DFT results

rhombohedral PbSrO₃ [R3̄]; a learned potential, harmonic, on a structure that the potential relaxed and DFT didn't; lowest Γ-point optical phonon frequency from a machine-learned potential (negative if imaginary) 102 cm⁻¹; highest Γ-point phonon frequency without LO-TO splitting (machine-learning potential) 568 cm⁻¹; minimum phonon frequency over cell-doubling q-points with a machine-learned interatomic potential (negative values denote imaginary frequencies) 30 cm⁻¹; imaginary soft-mode frequency from an ML potential (most negative value, 0 if none) 0 cm⁻¹; maximum phonon frequency (machine-learning potential) 578 cm⁻¹; average phonon frequency from a machine-learning interatomic potential 287 cm⁻¹
SrCaAlGeO6 [F-43m]; a learned potential, harmonic, on a structure that the potential relaxed and DFT didn't; lowest Γ-point optical phonon frequency from a machine-learned potential (negative if imaginary) 95 cm⁻¹; highest Γ-point phonon frequency without LO-TO splitting (machine-learning potential) 824 cm⁻¹; minimum phonon frequency over cell-doubling q-points with a machine-learned interatomic potential (negative values denote imaginary frequencies) 109 cm⁻¹; imaginary soft-mode frequency from an ML potential (most negative value, 0 if none) 0 cm⁻¹; maximum phonon frequency (machine-learning potential) 824 cm⁻¹; average phonon frequency from a machine-learning interatomic potential 340 cm⁻¹
KMgAsO4 [P63]; a learned potential, harmonic, on a structure that the potential relaxed and DFT didn't; lowest Γ-point optical phonon frequency from a machine-learned potential (negative if imaginary) 36 cm⁻¹; highest Γ-point phonon frequency without LO-TO splitting (machine-learning potential) 954 cm⁻¹; minimum phonon frequency over cell-doubling q-points with a machine-learned interatomic potential (negative values denote imaginary frequencies) 16 cm⁻¹; imaginary soft-mode frequency from an ML potential (most negative value, 0 if none) 0 cm⁻¹; maximum phonon frequency (machine-learning potential) 969 cm⁻¹; average phonon frequency from a machine-learning interatomic potential 382 cm⁻¹
monoclinic FeYF₅ [C2/c]; a learned potential, harmonic, on a structure that the potential relaxed and DFT didn't; lowest Γ-point optical phonon frequency from a machine-learned potential (negative if imaginary) 45 cm⁻¹; highest Γ-point phonon frequency without LO-TO splitting (machine-learning potential) 556 cm⁻¹; minimum phonon frequency over cell-doubling q-points with a machine-learned interatomic potential (negative values denote imaginary frequencies) 31 cm⁻¹; imaginary soft-mode frequency from an ML potential (most negative value, 0 if none) 0 cm⁻¹; maximum phonon frequency (machine-learning potential) 606 cm⁻¹; average phonon frequency from a machine-learning interatomic potential 257 cm⁻¹
trirutile VTa₂O₆; a learned potential, harmonic, on a structure that the potential relaxed and DFT didn't; lowest Γ-point optical phonon frequency from a machine-learned potential (negative if imaginary) 35 cm⁻¹; highest Γ-point phonon frequency without LO-TO splitting (machine-learning potential) 862 cm⁻¹; minimum phonon frequency over cell-doubling q-points with a machine-learned interatomic potential (negative values denote imaginary frequencies) 26 cm⁻¹; imaginary soft-mode frequency from an ML potential (most negative value, 0 if none) 0 cm⁻¹; maximum phonon frequency (machine-learning potential) 862 cm⁻¹; average phonon frequency from a machine-learning interatomic potential 373 cm⁻¹
BNSO5F2 [P1]; a learned potential, harmonic, on a structure that the potential relaxed and DFT didn't; lowest Γ-point optical phonon frequency from a machine-learned potential (negative if imaginary) 62 cm⁻¹; highest Γ-point phonon frequency without LO-TO splitting (machine-learning potential) 2395 cm⁻¹; minimum phonon frequency over cell-doubling q-points with a machine-learned interatomic potential (negative values denote imaginary frequencies) 20 cm⁻¹; imaginary soft-mode frequency from an ML potential (most negative value, 0 if none) 0 cm⁻¹; maximum phonon frequency (machine-learning potential) 2398 cm⁻¹; average phonon frequency from a machine-learning interatomic potential 560 cm⁻¹
monoclinic Fe₂KRbSi₂O₈ [P2₁]; a learned potential, harmonic, on a structure that the potential relaxed and DFT didn't; lowest Γ-point optical phonon frequency from a machine-learned potential (negative if imaginary) 47 cm⁻¹; highest Γ-point phonon frequency without LO-TO splitting (machine-learning potential) 1018 cm⁻¹; minimum phonon frequency over cell-doubling q-points with a machine-learned interatomic potential (negative values denote imaginary frequencies) 41 cm⁻¹; imaginary soft-mode frequency from an ML potential (most negative value, 0 if none) 0 cm⁻¹; maximum phonon frequency (machine-learning potential) 1030 cm⁻¹; average phonon frequency from a machine-learning interatomic potential 409 cm⁻¹
YRu3B2 [P6/mmm], element: Y; a learned potential, harmonic, on a structure that the potential relaxed and DFT didn't; lowest Γ-point optical phonon frequency from a machine-learned potential (negative if imaginary) 30 cm⁻¹; highest Γ-point phonon frequency without LO-TO splitting (machine-learning potential) 629 cm⁻¹; minimum phonon frequency over cell-doubling q-points with a machine-learned interatomic potential (negative values denote imaginary frequencies) 45 cm⁻¹; imaginary soft-mode frequency from an ML potential (most negative value, 0 if none) 0 cm⁻¹; maximum phonon frequency (machine-learning potential) 699 cm⁻¹; average phonon frequency from a machine-learning interatomic potential 270 cm⁻¹
cubic Sn₂SrTlO₆ [Fm3̄m]; a learned potential, harmonic, on a structure that the potential relaxed and DFT didn't; lowest Γ-point optical phonon frequency from a machine-learned potential (negative if imaginary) -209 cm⁻¹; highest Γ-point phonon frequency without LO-TO splitting (machine-learning potential) 868 cm⁻¹; minimum phonon frequency over cell-doubling q-points with a machine-learned interatomic potential (negative values denote imaginary frequencies) -201 cm⁻¹; imaginary soft-mode frequency from an ML potential (most negative value, 0 if none) -209 cm⁻¹; maximum phonon frequency (machine-learning potential) 868 cm⁻¹
KNa11Al4F24 [R3]; a learned potential, harmonic, on a structure that the potential relaxed and DFT didn't; lowest Γ-point optical phonon frequency from a machine-learned potential (negative if imaginary) 67 cm⁻¹; highest Γ-point phonon frequency without LO-TO splitting (machine-learning potential) 643 cm⁻¹; minimum phonon frequency over cell-doubling q-points with a machine-learned interatomic potential (negative values denote imaginary frequencies) 48 cm⁻¹; maximum phonon frequency (machine-learning potential) 688 cm⁻¹; average phonon frequency from a machine-learning interatomic potential 289 cm⁻¹; edge ratio ν_high/ν_low of the lowest-lying vibrational band gap predicted by an ML potential (1 for a gapless spectrum) 1.05
orthorhombic Al₂NiSc [Cmcm]; a learned potential, harmonic, on a structure that the potential relaxed and DFT didn't; lowest Γ-point optical phonon frequency from a machine-learned potential (negative if imaginary) 158 cm⁻¹; highest Γ-point phonon frequency without LO-TO splitting (machine-learning potential) 376 cm⁻¹; minimum phonon frequency over cell-doubling q-points with a machine-learned interatomic potential (negative values denote imaginary frequencies) 96 cm⁻¹; imaginary soft-mode frequency from an ML potential (most negative value, 0 if none) 0 cm⁻¹; maximum phonon frequency (machine-learning potential) 385 cm⁻¹; average phonon frequency from a machine-learning interatomic potential 233 cm⁻¹
monoclinic Hg₂KF₅ [P2₁/c], element: F; PET-MAD, harmonic, on a structure that the potential relaxed and DFT didn't; lowest Γ-point optical phonon frequency from a machine-learned potential (negative if imaginary) 43 cm⁻¹; highest Γ-point phonon frequency without LO-TO splitting (machine-learning potential) 374 cm⁻¹; minimum phonon frequency over cell-doubling q-points with a machine-learned interatomic potential (negative values denote imaginary frequencies) 25 cm⁻¹; imaginary soft-mode frequency from an ML potential (most negative value, 0 if none) 0 cm⁻¹; maximum phonon frequency (machine-learning potential) 381 cm⁻¹; average phonon frequency from a machine-learning interatomic potential 179 cm⁻¹
monoclinic TiBiF₇ [P2₁]; a learned potential, harmonic, on a structure that the potential relaxed and DFT didn't; lowest Γ-point optical phonon frequency from a machine-learned potential (negative if imaginary) 55 cm⁻¹; highest Γ-point phonon frequency without LO-TO splitting (machine-learning potential) 671 cm⁻¹; minimum phonon frequency over cell-doubling q-points with a machine-learned interatomic potential (negative values denote imaginary frequencies) 30 cm⁻¹; imaginary soft-mode frequency from an ML potential (most negative value, 0 if none) 0 cm⁻¹; maximum phonon frequency (machine-learning potential) 734 cm⁻¹; average phonon frequency from a machine-learning interatomic potential 271 cm⁻¹
orthorhombic InRh₂P [Pmmn]; a learned potential, harmonic, on a structure that the potential relaxed and DFT didn't; lowest Γ-point optical phonon frequency from a machine-learned potential (negative if imaginary) 82 cm⁻¹; highest Γ-point phonon frequency without LO-TO splitting (machine-learning potential) 422 cm⁻¹; minimum phonon frequency over cell-doubling q-points with a machine-learned interatomic potential (negative values denote imaginary frequencies) 32 cm⁻¹; imaginary soft-mode frequency from an ML potential (most negative value, 0 if none) 0 cm⁻¹; maximum phonon frequency (machine-learning potential) 456 cm⁻¹; average phonon frequency from a machine-learning interatomic potential 194 cm⁻¹
orthorhombic Au [Cmcm]; a learned potential, harmonic, on a structure that the potential relaxed and DFT didn't; lowest Γ-point optical phonon frequency from a machine-learned potential (negative if imaginary) 13 cm⁻¹; highest Γ-point phonon frequency without LO-TO splitting (machine-learning potential) 162 cm⁻¹; minimum phonon frequency over cell-doubling q-points with a machine-learned interatomic potential (negative values denote imaginary frequencies) 8 cm⁻¹; imaginary soft-mode frequency from an ML potential (most negative value, 0 if none) 0 cm⁻¹; maximum phonon frequency (machine-learning potential) 162 cm⁻¹; average phonon frequency from a machine-learning interatomic potential 96 cm⁻¹
monoclinic SnTiF₆ [P2₁]; a learned potential, harmonic, on a structure that the potential relaxed and DFT didn't; lowest Γ-point optical phonon frequency from a machine-learned potential (negative if imaginary) 13 cm⁻¹; highest Γ-point phonon frequency without LO-TO splitting (machine-learning potential) 714 cm⁻¹; minimum phonon frequency over cell-doubling q-points with a machine-learned interatomic potential (negative values denote imaginary frequencies) 27 cm⁻¹; imaginary soft-mode frequency from an ML potential (most negative value, 0 if none) 0 cm⁻¹; maximum phonon frequency (machine-learning potential) 757 cm⁻¹; average phonon frequency from a machine-learning interatomic potential 276 cm⁻¹